{"formula": "Ca2PdAu", "sg": "Cmmm", "xc": "vdW-DF3-opt1", "electronic density of states near the Fermi level (within about 0.4 eV) [states/eV per atom]": 0.448}
{"formula": "Ni3ZnSi2", "sg": "P6/mmm", "xc": "AM05", "electronic density of states near the Fermi level (within about 0.4 eV) [states/eV per atom]": 0.427}
{"formula": "V4N3", "sg": "Fmmm", "xc": "r²SCAN", "electronic density of states near the Fermi level (within about 0.4 eV) [states/eV per atom]": 0.608}
{"formula": "CaScNi2Al4", "sg": "Amm2", "case": "Y_Ca defect, 1/4 substitution", "xc": "HSE06", "electronic density of states near the Fermi level (within about 0.4 eV) [states/eV per atom]": 0.377}